Simulation summary

Q: What does DFT-PBEsol give for B2NP (No. 156) (+0.8% uniaxial strain along [1-100])?
A: The vt (polycrystal) is 7.727 km/s and the θD from the mean sound velocity is 1229 K.

Q: What does DFT-PBEsol give for ZrTa2B6 (No. 166)?
A: The vt (polycrystal) is 4.716 km/s and the θD from the mean sound velocity is 735.5 K.

Q: What does DFT-PBEsol give for WVC2 (P-6m2)?
A: The vt (polycrystal) is 3.268 km/s and the θD from the mean sound velocity is 488.7 K.

Q: What does PET-OMAD-S (machine-learned potential) give for Cd4Se3S (P-43m)?
A: The vt (polycrystal) is 1.629 km/s and the θD from the mean sound velocity is 181.8 K.

Task: estimate the DFT-PBEsol result for AlBN2 (R3m) (+1.6% biaxial strain in the (0001) plane).
Answer: vt (polycrystal) 6.218 km/s and θD from the mean sound velocity 1012 K

Q: What does DFT-PBE give for ordered SrTe0.5Se0.5 (No. 123)?
A: The vt (polycrystal) is 2.249 km/s and the θD from the mean sound velocity is 227.4 K.

Task: estimate the DFT-PBEsol result for InGaAlN3 (P3m1) (-1.6% biaxial strain in the (0001) plane).
Answer: vt (polycrystal) 3.757 km/s and θD from the mean sound velocity 545.3 K

Task: estimate the DFT-PBEsol result for AlBPSb (No. 156).
Answer: vt (polycrystal) 3.765 km/s and θD from the mean sound velocity 463.0 K

Task: estimate the DFT-PBE result for Ta2NbB6 (R-3m).
Answer: vt (polycrystal) 4.456 km/s and θD from the mean sound velocity 699.8 K

Q: What does DFT-PBEsol give for Cs3RbPd2C4 (Cm)?
A: The vt (polycrystal) is 1.730 km/s and the θD from the mean sound velocity is 190.6 K.

Q: What does PET-OMAD-S (machine-learned potential) give for ordered Hf0.5Ti0.5C (No. 123)?
A: The vt (polycrystal) is 4.146 km/s and the θD from the mean sound velocity is 611.8 K.

Task: estimate the DFT-PBEsol result for ZnGeN2 (No. 166) (+0.5% biaxial strain in the (0001) plane).
Answer: vt (polycrystal) 3.683 km/s and θD from the mean sound velocity 576.9 K

Q: What does DFT-PBEsol give for HgMgSeTe (No. 25)?
A: The vt (polycrystal) is 1.508 km/s and the θD from the mean sound velocity is 161.6 K.

Q: What does PET-OMAD-S (machine-learned potential) give for ordered Si0.5Ge0.5O2 (No. 109)?
A: The vt (polycrystal) is 5.481 km/s and the θD from the mean sound velocity is 882.2 K.

Task: estimate the PET-OMAD-S (machine-learned potential) result for Cs3BrCl2 (No. 164).
Answer: vt (polycrystal) 1.480 km/s and θD from the mean sound velocity 149.6 K

Q: What does PET-OMAD-S (machine-learned potential) give for TaTi3C4 (Pm-3m)?
A: The vt (polycrystal) is 4.771 km/s and the θD from the mean sound velocity is 726.1 K.

Task: estimate the DFT (LDA) result for ordered PbSe0.25S0.75 (No. 221).
Answer: vt (polycrystal) 2.032 km/s and θD from the mean sound velocity 228.7 K

Task: estimate the DFT-PBEsol result for SrCdO2 (No. 123).
Answer: vt (polycrystal) 3.022 km/s and θD from the mean sound velocity 406.8 K

Q: What does DFT-PBEsol give for B2 CoGa (Pm-3m) (on the lattice of CoAl)?
A: The vt (polycrystal) is 2.915 km/s and the θD from the mean sound velocity is 434.7 K.

Q: What does DFT-PBEsol give for Ga2AlP3 (No. 156)?
A: The vt (polycrystal) is 3.768 km/s and the θD from the mean sound velocity is 457.3 K.

Task: estimate the PET-OMAD-S (machine-learned potential) result for ordered Cs0.25Rb0.75I (No. 221).
Answer: vt (polycrystal) 1.099 km/s and θD from the mean sound velocity 98.74 K

Task: estimate the DFT-PBEsol result for Li2MgZnAs2 (No. 115).
Answer: vt (polycrystal) 3.212 km/s and θD from the mean sound velocity 401.6 K

Task: estimate the DFT-PBEsol result for Ta2AlB6 (R-3m).
Answer: vt (polycrystal) 4.289 km/s and θD from the mean sound velocity 684.2 K

Q: What does PET-OMAD-S (machine-learned potential) give for ordered Na0.5Li1.5Te (No. 224)?
A: The vt (polycrystal) is 1.740 km/s and the θD from the mean sound velocity is 198.3 K.

Task: estimate the DFT-PBEsol result for MgGeN2 (No. 156) (-1.5% biaxial strain in the (0001) plane).
Answer: vt (polycrystal) 4.050 km/s and θD from the mean sound velocity 592.8 K

Task: estimate the DFT (LDA) result for LiAgIn2Te4 (No. 82).
Answer: vt (polycrystal) 1.533 km/s and θD from the mean sound velocity 162.7 K

Task: estimate the DFT-PBEsol result for ordered Mg0.75Zn0.25S (No. 215).
Answer: vt (polycrystal) 2.866 km/s and θD from the mean sound velocity 344.0 K

Q: What does DFT-PBEsol give for L12 Pt3Zn (Pm-3m)?
A: The vt (polycrystal) is 2.136 km/s and the θD from the mean sound velocity is 292.8 K.

Task: estimate the DFT-PBEsol result for NaLiH2 (P4/mmm).
Answer: vt (polycrystal) 4.776 km/s and θD from the mean sound velocity 699.7 K

Task: estimate the PET-OMAD-S (machine-learned potential) result for ordered Mg2Sn0.25Si0.75 (No. 221).
Answer: vt (polycrystal) 3.783 km/s and θD from the mean sound velocity 443.5 K

Task: estimate the EAM (force field) result for Ag3Pb (No. 221).
Answer: vt (polycrystal) 1.265 km/s and θD from the mean sound velocity 156.2 K

Task: estimate the DFT-PBEsol result for In4P3As (I-42m).
Answer: vt (polycrystal) 2.485 km/s and θD from the mean sound velocity 278.3 K